As3 Rb2 (space group Fmmm, No. 69) by r2SCAN+rVV10 shifted to the HSE06 gap => threshold energy for direct absorption of 10 per micrometer 1.62 eV, ideal solar cell efficiency for a 0.5 μm thick absorber with direct absorption only 24.8 %